First-principles data

| crystal | symmetry | case | theory | result |
|---|---|---|---|---|
| HfZrAg | P4/nmm | - | PET-MAD-S 1.6 (machine-learned potential) | volume 20.9 Å³ per atom |
| NbWCN | P3m1 | at 9 GPa | LDA | density of states within about 0.2 eV of the Fermi level 0.449 states/eV per atom |